Simulation summary

Crystal & Symmetry & System & Theory & Remark & Result \\
\hline
In2Ga3P4Sb & Cm & +2.4% uniaxial strain along [010] & PBEsol & - & calculated band gap 0.66 eV \\
hcp Ar & P63/mmc & at 4 GPa & r2SCAN+rVV10 & - & hole effective mass (harmonic mean over directions) 1.696 m₀ \\
SrZrTeO6 & P312 & at 9 GPa & PBEsol & - & onset of the high-absorption region (α ≥ 10/μm) 4.092 eV; reflectance at 589 nm 12.53 %; refractive index at a wavelength of 589 nm 2.096; 589 nm extinction coefficient 0.000; refractive index at a wavelength of 193 nm 2.291; 193 nm extinction coefficient 0.661 \\
Na3TaO4 & I-42m & - & MACE-MPA-0 (machine-learned potential) & - & ΔEf -2.39 eV per atom \\
YZn2Al & P63/mmc & on the lattice of YPd2Al & HSE06 & - & calculated band gap 0.00 eV \\
AlGaN2 & P3m1 & - & PET-OMat-S+D3(BJ) (machine-learned potential) & - & volume 11.0 Å³ per atom \\
cubic TiAl3 & - & -3% uniaxial strain along [110] & PET-MAD-S 1.6 (machine-learned potential) & without LO-TO splitting & top zone-centre optical mode 392 cm-1 \\
SrCaNi4F12 & C2/m & -1% biaxial strain in the (001) plane & CHGNet 0.3.0 (machine-learned potential) & - & strain energy 0.574 meV per atom; mean biaxial stress (tension positive) -0.646 GPa \\
GeSi5 & P2/c & +3% biaxial strain in the (001) plane & r2SCAN & doubtful: the gap is so narrow that the bands may be inverted & me* 0.28 m₀ \\
In5AlN4P2 & P3m1 & +1% uniaxial strain along [11-20] & PBEsol & - & volume 17.5 Å³ per atom \\
ZrCu4Zn & F-43m & - & r2SCAN-L & - & volume 13.8 Å³ per atom \\
CuScSeTe & R3m & - & LDA & doubtful: the gap is so narrow that the bands may be crossed or inverted & calculated Eg^dir 0.931 eV \\
Pd2AgSn & P4/mmm & - & optPBE-vdW & doubtful: it relaxed to a cell whose proportions differ from the given one's by over 8% & minimum optical phonon frequency ω_min at the Γ point (imaginary modes negative) 46.45 cm-1 \\
Ni12Ag3Sn & P4/mmm & - & PBEsol & - & net magnetic moment μ 0.26 μB/atom \\
WVS2Te2 & P-6m2 & no spin & LDA & - & D(E) averaged from about 0.4 eV below to about 0.4 eV above EF 0.730 states/eV per atom \\
TiNbMoCo & Imm2 & - & HSE06 & doubtful: the cells may be in different spin or electronic states, so their differences needn't come from the stated change & ΔEf 0.13 eV per atom \\